Calculated properties

Cs₃SrHg₂F₉ (space group P3̄m1) was studied in DFT-r2SCAN, where its hole mass (in the ab plane) equals 2.1 m_e and its hole mass (along c) equals 2.3 m_e.